Simulation summary

Calculations on the band of the symmetric B-H stretch of BH2 bonded to B and N (2 modes per cell) at the reacting site after the step N-H* + B2H6 → N-B2H5* + H2 on β-Si₃N₄(0001) with NH₂ and NH coverages of 6.0 and 6.0 nm⁻² (1.5 nm² cell) with DFT (PBEsol) (remark: not checked against measurements; the product may have lower forms) yield an IR intensity per cell with the field normal to the surface of 17 km/mol.
With LAK on r2SCAN geometries, we obtain for an O atom (bonded to 3 In; to 4 In without the defect; 2.93 Å from the defect) at interstitial H (charge -1; as a hydroxyl; nearest metals Zn at 2.2 Å, In at 2.4 Å, In at 2.5 Å, In at 2.7 Å and In at 3.1 Å) in amorphous In-Zn-O with In:Zn = 5:1 (remark: such values missed their lab check; a learned potential made the glass; the structure isn't a minimum in HSE06; it may ionize in a larger cell; metals trap two of the electrons, and in HSE06 such forms are almost never as stable as charge +1; includes a lasting rearrangement of the glass) a ¹⁷O C_Q of 2.80 MHz.
With r2SCAN on HSE06 geometries, we obtain for Ge on Si's site next to interstitial Cu in α-quartz SiO2 (space group P3221) (charge +2, spin 1/2, about C1 symmetry, nucleus: O with 1 Si at 1.68 Å, 1 Ge at 1.78 Å and 1 Cu at 2.16 Å, 2.16 Å from the atom with the most spin) a Voronoi atomic spin population ρ of 0.051 electrons.
With RPBE//rev-vdW-DF2, we obtain for the Ir–cyclo[C(CH₂)CHCHCHCH] fragment on the Ir(211) surface carrying 3.7 preadsorbed O atoms per nm² (1.09 nm² cell) (remark: the same calculation in rev-vdW-DF2 missed its lab check on clean surfaces; an adsorbate's ring lies on the surface, and has nearly left its metal; it binds differently on the clean surface) a ΔΔE_ads vs. clean surface (positive = weaker binding) of 0.81 eV.
Calculations on the band of the O-H stretch of hydrogen-bonded OH bonded to Si (one mode per cell) at the reacting site after the step O-H* + HfCl4 → O-HfCl3* + HCl on Si(111), with one OH on each top Si atom (1.2 nm² cell) with r2SCAN+rVV10 (remark: an idealized termination; the product may have lower forms) yield an avg. bond length (stretching bonds) of 0.974 Å, a Cartesian harmonic force constant k coupling the two atoms along their bond of 43.8 eV/Å² and a H-bond contact distance between H and Cl of 2.30 Å.
Calculations on a C atom (bonded to 3 H and N; one of 8 alike) of intact adsorbed Sn(NMe2)4 on surface-fluorinated (1̄11)-oriented monoclinic HfO₂ (fluorine areal density 18.3 nm⁻²) (coverage 0.76 per nm²) with r2SCAN ΔSCF on r2SCAN+rVV10 geometries (remark: its lab check passed, but had no case like this; the surface is metastable, as it has a lower form; a bond of the surface opens) yield a C 1s core ionization energy (relative to the vacuum level of the surface with no adsorbate, calibrated using one experimental peak) of 292.57 eV.
With r2SCAN meta-GGA, we obtain for V_O near the interfaces of a HfO₂/SiO₂ bilayer on Si(110) (0.2 Å into the amorphous SiO2 from interface 1, the upper (110) face of Si against SiO2, at a site bonded to 2 Si) (remark: one site in one model; the same calculation in HSE06 missed its lab check) an effective correlation energy U for defect charge q = 0 of 5.39 eV.
Calculations on the gas-phase addition reaction of WO₂Cl₂ with HCOOH giving WO(HCOO)(OH)Cl₂ with PW6B95-D3(BJ)//ωB97X-D3(BJ) (remark: not checked against measurements; part of the path wasn't followed, so the barrier may be higher) yield a H(TS) − ΣH(isolated starting reactants) at 298 K for step 2 of 2 on the singlet path of -33.1 kJ mol⁻¹.
Calculations on gaseous W(OMe)2 (name: dimethoxotungsten) with binary-encounter-Bethe (BEB) theory on G0W0 levels//ωB97X-D3(BJ) (remark: not checked against measurements; a ground state's spin is unsure) yield a σ_ion (total, electron impact, 8 eV) of 0.599 Å², a σ_ion (total, electron impact, 10 eV) of 1.80 Å², a σ_ion (total, electron impact, 12 eV) of 2.93 Å², a σ_ion (total, electron impact, 15 eV) of 4.89 Å², a σ_ion (total, electron impact, 20 eV) of 8.17 Å² and a σ_ion (total, electron impact, 30 eV) of 12.6 Å².
Calculations on MoO₂(acetylacetonate)2 adsorbed on Mo(321) with an B precoverage of 16.2 nm⁻² (1.67 nm² cell, acac: acetylacetonate) with optB88-vdW//rev-vdW-DF2 (remark: the same calculation in rev-vdW-DF2 missed its lab check on clean surfaces) yield an energy of adsorption (negative = exothermic) of -4.34 eV.
With PBEsol on HSE06 geometries, we obtain for the complex formed by a Li atom occupying an Al lattice site and an Y atom occupying an Al lattice site (LiAl–YAl) in wurtzite AlN (space group #186) (charge -1, spin 1/2, about Cs symmetry, nucleus: Li with 4 N at 1.95 to 2.18 Å, part of the defect, 2.18 Å from the atom with the most spin) an isotropic HFCC of ⁷Li of 0.82 MHz, a lithium-7 axial hyperfine parameter (A∥ − a_iso)/2 of 1.45 MHz, a ⁷Li quadrupolar coupling constant CQ of -0.27 MHz and a Voronoi atomic spin population ρ of 0.015 electrons.
With binary-encounter-Bethe (BEB) theory on G0W0 levels//ωB97X-D3(BJ), we obtain for gaseous AlCl3(thf) (name: trichloro(tetrahydrofuran)aluminium) (remark: not checked against measurements) a σ_ion (total, electron impact, 12 eV) of 0.349 Å², a σ_ion (total, electron impact, 15 eV) of 3.15 Å², a σ_ion (total, electron impact, 20 eV) of 8.75 Å², a σ_ion (total, electron impact, 30 eV) of 16.8 Å², a σ_ion (total, electron impact, 50 eV) of 23.4 Å² and a σ_ion (total, electron impact, 70 eV) of 24.7 Å².
With r2SCAN meta-GGA, we obtain for the complex formed by a Mg atom occupying a Ti lattice site and H in an interstitial position (Mg_Ti–Hᵢ) in rutile TiO₂ (charge -1, C1 symmetry, local vibrational mode: the 2nd highest of 2, a bend or wag of H across its bond to O) (remark: the perfect host has unstable modes in r2SCAN) a KE(defect H)/KE(mode) of 0.93, a fractional contribution to the kinetic energy of the mode from one oxygen atom located 0.97 Å from the defect hydrogen of 0.03 and a vibration angle of the defect's H atom with respect to the c-axis of 84 deg.
Calculations on O vacancy in the vicinity of the a-SiO₂/a-La₂O₃ interface (4.9 Å into the amorphous La2O3 from interface 1, at a site bonded to 4 La) with TASK (remark: one site in one model; includes a wider rearrangement of the stack; not converged with the cell's size; the same calculation in HSE06 missed its lab check) yield a thermodynamic charge-state transition energy (+1/0) measured from the valence band top of amorphous La₂O₃ of 3.63 eV.
With r2SCAN molecular dynamics, we obtain for a knocked-on tungsten atom in WS₂ (tungsten sulfide) (2H polytype, bonded to 6 S, 150-atom cell at 0 K, at r2SCAN+rVV10's lattice, kicked along [0.69 0.31 -1 -0.51], 31° from pointing at a bonded neighbour, on a line that passes 1.2 Å from the S atom 2.1 Å ahead, one trajectory after a recoil of 17.2 eV) a potential energy relative to the perfect crystal at 1057.87 fs of 11.26 eV.
Calculations on K on Mo's site in Mo3Si (space group Pm-3n) with optB86b-vdW on r2SCAN geometries (remark: not checked against measurements) yield a solution energy of K relative to bulk K and bulk Mo of 6.09 eV.
Calculations on a Zn atom (bonded to 4 O; 3.50 Å from the defect) at an O vacancy holding one H (charge -1; as H on metal; the missing O was bonded to 2 Ga and 1 Zn; nearest metals Ga at 1.2 Å, Ga at 1.8 Å, Zn at 2.1 Å, Ga at 3.4 Å and Ga at 3.7 Å) in amorphous Ga-Zn-O with Ga:Zn = 1:1 with r2SCAN meta-GGA (remark: not checked against measurements; a learned potential made the glass; metals trap two of the electrons; without the cell's charged background, about 0.2 eV higher per unit of positive charge; with the core hole its sign may differ) yield an initial-state Zn 1s core-level binding energy shift relative to the Zn average in the defect-free film of 0.21 eV and a Zn 1s binding energy shift in the initial-state approximation, relative to the same atom without the defect of 0.24 eV.
Calculations on an In atom (neighbours O at 2.13, 2.14, 2.14, 2.15, 2.21 and 2.45 Å; nearest metal Zn at 3.02 Å; 3.59 Å from the defect) at an O vacancy (charge +1; the missing O was bonded to 3 Ga; nearest metals Ga at 1.8 Å, Ga at 1.9 Å, Ga at 2.2 Å, Zn at 2.8 Å and Ga at 3.5 Å) in amorphous mixed oxide of indium, gallium and zinc in the atomic proportions 1:2:1 with r2SCAN meta-GGA (remark: a learned potential made the glass; this form is never the stable one in HSE06) yield a s-orbital spin population in the atom's PAW sphere of 0.002 electrons, a p-orbital spin population in the atom's PAW sphere of 0.002 electrons and an atomic d spin population ρd within the PAW radius of 0.001 electrons.
With RPBE//r2SCAN+rVV10, we obtain for the ligand transfer F* + SiH2Cl2 → Cl* + SiH2FCl, which hands Cl to a top Li atom (originally bonded to 5 F) on (100)-oriented LiF surface (1.18 nm² cell) (remark: not checked against measurements) a reactant adsorption energy before reaction (negative means binding) of 0.20 eV, a reaction energy at infinite separation of both reactants and products of 0.07 eV, a reaction energy before product desorption, relative to the separated reactants of 0.24 eV and an energy of the desorbed gaseous product relative to its adsorbed state of -0.16 eV.
Calculations on an N atom (in CH3N; bonded to C, and to 3 Co of the surface) of the adsorbed product of the step NMe2* → NMe* + CH3* (earlier: NMe2 is adsorbed alone) on bare Co(0001) (coverage 1.19 per nm²) with RPBE ΔSCF on r2SCAN+rVV10 geometries (remark: not checked against measurements; the product may have lower forms) yield a core-level N 1s binding-energy shift (relative to N bonded to H and 2 C in gaseous HNMe2, after adding the adsorbate-free surface's work function) of -3.00 eV.
Calculations on an ordered monolayer of the alkyne C10H18 (R-C≡CH → RCC* + ½ H2, R = octyl) on bare Rh(111) (5.36 molecules per nm², 1 per cell) with rev-vdW-DF2 (remark: not checked against measurements) yield a reaction energy per molecule relative to the uncoated surface and gas-phase molecules (negative = favorable) of -2.56 eV, a SAM formation energy per area vs the unfunctionalized surface and gas-phase precursor (favorable when negative) of -13.7 eV/nm² and a work function of the unfunctionalized surface of 5.46 eV.
With LAK on r2SCAN geometries, we obtain for an O atom (bonded to 2 In and 2 Zn; 3.04 Å from the defect) at interstitial H (charge -1; as H on metal; nearest metals In at 1.8 Å, Zn at 1.8 Å, Zn at 2.8 Å, Zn at 2.9 Å and Zn at 3.0 Å) in amorphous In-Zn oxide (In:Zn = 1:5) (remark: such values missed their lab check; a learned potential made the glass; usually not the lowest form at this charge) a ¹⁷O C_Q of 1.67 MHz.
With r2SCAN on r2SCAN+rVV10 geometries, we obtain for a surface O atom (bonded to 3 La, and to Si of the adsorbate; 0.6 Å above the adsorbate-free surface's top heavy atom) beside intact adsorbed SiMe2(NMe2)2 on clean hexagonal La₂O₃(0001) (coverage 0.83 per nm²) (remark: a little less sure, as it converged slowly) a Bader charge on core-ionised O, counting the hole's positive charge of -0.91 e.
With ωB97M-V/SMD//B3LYP-D4 with no outer waters, we obtain for aqueous [Y(C6H5O2)(H2O)6]²⁺ (dodecahedral, singlet, ligand bound by 1 phenolic O and 1 phenolic OH, protonated at coordinated phenolic O; ligand, in any protonation state: catecholate) an intrinsic atomic orbital (IAO) charge of the Y atom of 1.46 e, a q_IAO(cat) of -0.50 e, a mean IAO charge of the aqua ligands of 0.17 e and a maximum hydrogen IAO charge of 0.435 e.
Calculations on an ordered monolayer of the alcohol C10H5F17O (R-OH → RO* + ½ H2, R = 1H,1H,2H,2H-perfluorodecyl) on adsorbate-free W(110) surface (3.54 molecules per nm², 1 per cell) with rev-vdW-DF2 (remark: this kind of calculation missed its lab check; such tilts were far too large) yield a tilt angle of the tails relative to the surface normal of 31 deg.
With rev-vdW-DF2, we obtain for an ordered monolayer of the carboxylic acid C12H24O3 (R-COOH → RCOO* + ½ H2, R = 11-hydroxyundecyl) on clean (110) facet of NiAl (remark: not checked against measurements; a small difference, which magnifies errors) a differential reaction energy per molecule from 3.46 to 4.33 molecules/nm² (negative = favorable) of -2.6 eV.
With DD-RSH-CAM + a hydrogenic model with r2SCAN's band mass, we obtain for a Ru atom occupying a Bi lattice site (RuBi) in BiSbTe₃ (space group #10) (an ordered alloy) (remark: an unsure finite-size correction; spin-orbit coupling matters here, and is left out; less sure for a partly filled d or f shell; this method missed its lab check) a trap level Et − Ev (0/−1) of 0.00 eV and a trap depth Ec − Et (0/−1) of 0.47 eV.
With r2SCAN+rVV10, we obtain for a bilayer of H-WSeTe (Se-W-Te from the bottom) in AbA CbC stacking (sites lettered from the bottom, anions in capitals) (remark: not checked against measurements) a relative energy with respect to AbA BaB stacking of 30.21 meV per unit cell, an electrostatic potential of the top vacuum region relative to the bottom one of 1362.0 mV and a bottom-to-top interlayer electron transfer Δn of 4.19 ×10¹² cm⁻².
Calculations on the reaction Al(Me2amd)2* + F* → Al vacancy + AlF(Me2amd)2(g) (Me2amd = N,N'-dimethylacetamidinate) at a top Al atom (originally bonded to 3 F and 3 O) on surface-fluorinated α-Al₂O₃(0001), 10.2 F nm⁻² (in a rebuilt form of the surface, 1.37 nm² cell) with RPBE//r2SCAN+rVV10 (remark: not checked against measurements; the surface has many rebuilt forms, and lower ones may exist) yield an etch product desorption energy of 2.70 eV.
With r2SCAN meta-GGA, we obtain for one added atom of tantalum in Ni₂Si (nickel silicide) (space group #62) (having taken the site of one Ni, which it pushed off) a Ta Bader charge of 1.31 e, a μ(Ta) of 0 Bohr magnetons, a relaxation volume ΔV_rel of 27.2 Å3, a nearest Ta–Si separation of 2.53 Å and a nearest Ta–Ni separation of 2.61 Å.
With rev-vdW-DF2, we obtain for the reaction Hf(NH2)CpCl2* + H* → Hf(NH2)CpCl* + HCl* on Hf/N-terminated HfN(100) (remark: this method missed its lab check; freeing the products takes more than this barrier; only an estimate, as no saddle converged; a reactant or product has no intact minimum) an ETS − EIS, with the reactants adsorbed separately as the initial state of 2.25 eV.
With transition-state theory on PBEsol, we obtain for Mn/Pt(111) (single adatom, B step, triangular microfacet) (remark: the same calculation in r2SCAN+rVV10 missed its lab check on barriers; only a scale, as the barrier is under 3 kT) a terrace site-to-site jump frequency per path at 400 °C of 1.3e+11 s⁻¹.